{"formula": "InMo2S4 (indium molybdenum sulfide)", "sg": "R32", "xc": "a learned potential, on a structure that the potential relaxed and DFT didn't", "volume by a learned potential, on a structure that it relaxed and DFT didn't [Å³ per atom]": 19.04, "formation energy by a learned potential, on a structure that it relaxed and DFT didn't [eV per atom]": -0.757, "energy above rivals by a learned potential, on a structure that it relaxed and DFT didn't [meV per atom]": 53}
{"formula": "Sc2Co2I", "sg": "P63/mmc", "xc": "a learned potential, on a structure that the potential relaxed and DFT didn't", "volume by a learned potential, on a structure that it relaxed and DFT didn't [Å³ per atom]": 20.03, "formation energy by a learned potential, on a structure that it relaxed and DFT didn't [eV per atom]": -0.498, "energy above rivals by a learned potential, on a structure that it relaxed and DFT didn't [meV per atom]": 158}
{"formula": "Lu6Nb3C8", "sg": "P-31m", "xc": "a learned potential, on a structure that the potential relaxed and DFT didn't", "volume by a learned potential, on a structure that it relaxed and DFT didn't [Å³ per atom]": 13.92, "formation energy by a learned potential, on a structure that it relaxed and DFT didn't [eV per atom]": -0.590, "energy above rivals by a learned potential, on a structure that it relaxed and DFT didn't [meV per atom]": 41}
{"formula": "Mg6Ir16Si7 (magnesium iridium silicide)", "sg": "Fm-3m", "xc": "a learned potential, on a structure that the potential relaxed and DFT didn't", "volume by a learned potential, on a structure that it relaxed and DFT didn't [Å³ per atom]": 14.10, "formation energy by a learned potential, on a structure that it relaxed and DFT didn't [eV per atom]": -0.432, "energy above rivals by a learned potential, on a structure that it relaxed and DFT didn't [meV per atom]": 117}
{"formula": "ScMoNi6 intermetallic", "sg": "Pmm2", "xc": "a learned potential, on a structure that the potential relaxed and DFT didn't", "volume by a learned potential, on a structure that it relaxed and DFT didn't [Å³ per atom]": 12.08, "formation energy by a learned potential, on a structure that it relaxed and DFT didn't [eV per atom]": -0.227, "energy above rivals by a learned potential, on a structure that it relaxed and DFT didn't [meV per atom]": 23}
{"formula": "KCu8Al5 intermetallic", "sg": "I4/mcm", "xc": "a learned potential, on a structure that the potential relaxed and DFT didn't", "volume by a learned potential, on a structure that it relaxed and DFT didn't [Å³ per atom]": 14.93, "formation energy by a learned potential, on a structure that it relaxed and DFT didn't [eV per atom]": -0.108, "energy above rivals by a learned potential, on a structure that it relaxed and DFT didn't [meV per atom]": 80}
{"formula": "BaTb2Rh3Ir3 intermetallic", "sg": "P-3m1", "xc": "a learned potential, on a structure that the potential relaxed and DFT didn't", "volume by a learned potential, on a structure that it relaxed and DFT didn't [Å³ per atom]": 18.30, "formation energy by a learned potential, on a structure that it relaxed and DFT didn't [eV per atom]": -0.562, "energy above rivals by a learned potential, on a structure that it relaxed and DFT didn't [meV per atom]": 16}
{"formula": "TaVGe (tantalum vanadium germanide)", "sg": "P4/nmm", "xc": "a learned potential, on a structure that the potential relaxed and DFT didn't", "volume by a learned potential, on a structure that it relaxed and DFT didn't [Å³ per atom]": 15.16, "formation energy by a learned potential, on a structure that it relaxed and DFT didn't [eV per atom]": -0.433, "energy above rivals by a learned potential, on a structure that it relaxed and DFT didn't [meV per atom]": 42}
{"formula": "KAg4BiF8 (potassium silver bismuth fluoride)", "sg": "I-4", "xc": "a learned potential, on a structure that the potential relaxed and DFT didn't", "volume by a learned potential, on a structure that it relaxed and DFT didn't [Å³ per atom]": 14.22, "formation energy by a learned potential, on a structure that it relaxed and DFT didn't [eV per atom]": -1.689, "energy above rivals by a learned potential, on a structure that it relaxed and DFT didn't [meV per atom]": 25}
{"formula": "CuW2N3", "sg": "P-6m2", "xc": "a learned potential, on a structure that the potential relaxed and DFT didn't", "volume by a learned potential, on a structure that it relaxed and DFT didn't [Å³ per atom]": 10.70, "formation energy by a learned potential, on a structure that it relaxed and DFT didn't [eV per atom]": -0.283, "energy above rivals by a learned potential, on a structure that it relaxed and DFT didn't [meV per atom]": 30}
{"formula": "CsBa2La2AlTi2Ta2O16", "sg": "P4/mmm", "xc": "a learned potential, on a structure that the potential relaxed and DFT didn't", "volume by a learned potential, on a structure that it relaxed and DFT didn't [Å³ per atom]": 13.58, "formation energy by a learned potential, on a structure that it relaxed and DFT didn't [eV per atom]": -3.426, "energy above rivals by a learned potential, on a structure that it relaxed and DFT didn't [meV per atom]": 0.0}
{"formula": "BeAl2C2 (beryllium aluminum carbide)", "sg": "P-3m1", "xc": "a learned potential, on a structure that the potential relaxed and DFT didn't", "volume by a learned potential, on a structure that it relaxed and DFT didn't [Å³ per atom]": 10.00, "formation energy by a learned potential, on a structure that it relaxed and DFT didn't [eV per atom]": -0.256, "energy above rivals by a learned potential, on a structure that it relaxed and DFT didn't [meV per atom]": 42}